Calculated properties

We ran DFT-PBEsol on Cs4V2S5 (space group Cm) (-2.4% (010) biaxial strain) (remark: doubtful) and found that its density of states within about 0.4 eV of the Fermi level is 0.361 states/eV per atom and its spin polarisation near the Fermi level is 90.72 %.
When ordered PbS0.2Te0.8 (space group I4/mmm) (external pressure of 0.5 GPa) is calculated with PET-OMat-S (machine-learned potential), the volume is 33.4 Å³ per atom.
When ordered Sb1.5As3.5Ga2 (space group R3m) is calculated with PET-MAD-S 1.6 (machine-learned potential) (remark: doubtful: the cells may differ in a second way, such as a distortion that only some of them made, so their differences needn't come from the stated change), the bulk modulus is 49 GPa.
We ran MACE-MPA-0 (machine-learned potential) on ordered Ga0.5Al0.5Sb (space group P-4m2) (remark: without LO-TO splitting) and found that its highest zone-center phonon is 285 cm⁻¹.
When an ultrathin sheet of calcium iodide is calculated with DFT-PBEsol, the mean in-plane Young's modulus of the sheet is 17.47 N/m.
We ran DFT-PBE on NiAl5 (space group P4/mmm) and found that its volume is 15.0 Å³ per atom.
We ran MACE-MPA-0+D3(BJ) (machine-learned potential) on HfTiO4 (space group I41/amd) and found that its volume is 12.2 Å³ per atom.
We ran DFT (LDA) on HfMn2 (space group P6_3/mmc) (-2% (11-20) biaxial strain) and found that its density of states within about 0.4 eV of the Fermi level is 1.277 states/eV per atom, its energy relative to the unstrained cell is 8.331 meV/atom and its mean in-plane stress, positive in tension is -5.096 GPa.
We ran MACE-MPA-0 (machine-learned potential) on MnMoPAs (space group P3m1) (remark: not the ground state; without LO-TO splitting) and found that its highest zone-center phonon is 350 cm⁻¹.
When HfSn2SiO8 (space group P3m1) is calculated with DFT-PBEsol, the volume is 25.6 Å³ per atom.
We ran DFT (LDA) on α-tantalum hemicarbide (+2.4% (0001) biaxial strain) and found that its calculated band gap is 0.00 eV. Experimentally, unstrained Ta2C (P-3m1) has a band gap of 0 eV (a metal, no gap).
When CsI (space group Fm-3m) (+3% biaxial strain in the (111) plane) is calculated with DFT-PBE, the calculated smallest direct gap is 3.945 eV. When unstrained CsI (Pm-3m) is measured, the band gap is 6.4 eV (host lattice of activated phosphor).